* rubidium thallium iodide Rb₅TlI₆ (C2/m, monoclinic): r2SCAN+rVV10 calculated minimum direct band gap 4.30 eV, calculated band-gap energy (incl. SOC) 3.80 eV
* HgMnO₆Te (P312, trigonal): HSE06 hybrid DFT calculated minimum direct band gap 3.42 eV, calculated band-gap energy (incl. SOC) 2.73 eV
* BaH₄N₁₂P₆ (Fmm2, orthorhombic): r2SCAN meta-GGA calculated minimum direct band gap 4.86 eV
* potassium sodium lithium sulfide K₂NaLiS₂ (Ibam, orthorhombic): HSE06 hybrid DFT calculated minimum direct band gap 3.84 eV, calculated band-gap energy (incl. SOC) 3.79 eV
* barium zirconium selenide Ba₄ZrSe₆ (R3̄c, rhombohedral): HSE06 hybrid DFT calculated minimum direct band gap 2.36 eV, calculated band-gap energy (incl. SOC) 2.14 eV, calculated Eg^dir (with SOC) 2.23 eV
* PbInPuBr6 (P-31c): HSE06 hybrid DFT calculated minimum direct band gap 2.62 eV
* potassium zinc chloride K₂ZnCl₄ (Pna2₁, orthorhombic): HSE06 hybrid DFT calculated minimum direct band gap 5.96 eV, calculated band-gap energy (incl. SOC) 5.96 eV
* C₆H₅N₃OS (P2₁, monoclinic): HSE06 hybrid DFT calculated minimum direct band gap 3.53 eV, calculated band-gap energy (incl. SOC) 3.50 eV
* LaO₆SbSr₂ (P2₁/c, monoclinic): GW (G₀W₀@r2SCAN) calculated minimum direct band gap 6.35 eV, Z(VBM) 0.77, spectral weight of the quasiparticle peak at the CBM 0.83, calculated band-gap energy (incl. SOC) 6.17 eV, calculated Eg^dir (with SOC) 6.36 eV
* NaCd4As3 (R-3m): HSE06 hybrid DFT calculated minimum direct band gap 0.07 eV, calculated band-gap energy (incl. SOC) 0.00 eV
* NaHgCrCl6 (P-31c): HSE06 hybrid DFT calculated minimum direct band gap 3.87 eV, calculated band-gap energy (incl. SOC) 3.81 eV
* barium hafnium titanium sulfide Ba₂HfTiS₆ (R3̄m, rhombohedral): HSE06 hybrid DFT calculated minimum direct band gap 0.71 eV, calculated band-gap energy (incl. SOC) 0.71 eV, calculated Eg^dir (with SOC) 0.71 eV
* TlUS3 (Pm-3m): r2SCAN+rVV10 calculated minimum direct band gap 1.06 eV
* F₅OOs (Pnma, orthorhombic): HSE06 hybrid DFT calculated minimum direct band gap 2.81 eV
* C10H9Cl2NO3 (P-1): HSE06 hybrid DFT calculated minimum direct band gap 4.84 eV, calculated band-gap energy (incl. SOC) 4.81 eV
* AtOTl₃ (P6₃/mmc, hexagonal): HSE06 hybrid DFT calculated minimum direct band gap 1.59 eV, calculated band-gap energy (incl. SOC) 1.27 eV, calculated Eg^dir (with SOC) 1.27 eV
* Fe₂O₁₂S₄Sr (P2/m, monoclinic): HSE06 hybrid DFT calculated minimum direct band gap 2.90 eV
* KGdTa2O7 (P4/mmm): HSE06 hybrid DFT calculated minimum direct band gap 3.63 eV, calculated band-gap energy (incl. SOC) 3.62 eV
* FeHfO₆Sb (P4₂nm, tetragonal): r2SCAN+U calculated minimum direct band gap 2.39 eV, calculated band-gap energy (incl. SOC) 2.39 eV
* cesium rubidium cobalt bromide Cs₃RbCo₂Br₈ (P3̄m1, trigonal): HSE06 hybrid DFT calculated minimum direct band gap 4.27 eV
* potassium antimonide K₃Sb (P6₃/mmc, hexagonal): HSE06 hybrid DFT calculated minimum direct band gap 0.98 eV, calculated band-gap energy (incl. SOC) 0.85 eV, calculated Eg^dir (with SOC) 0.85 eV [observed: band gap = 1.1 eV (α)]
* yttrium silver manganese chloride YAgMnCl₆ (P3̄1c, trigonal): r2SCAN+U+rVV10 calculated minimum direct band gap 3.60 eV
* ScAm2NbO6 (P21/c): HSE06 hybrid DFT calculated minimum direct band gap 0.90 eV
* yttrium indium gallium sulfide YIn₂GaS₆ (C2/c, monoclinic): HSE06 hybrid DFT calculated minimum direct band gap 2.78 eV, calculated band-gap energy (incl. SOC) 2.75 eV